According to DFT (PBEsol), ZnHg2Te3 [Cmc21] has an enthalpy of mixing ΔH_mix from the P63mc end members ZnTe and HgTe of 3.329 meV per atom.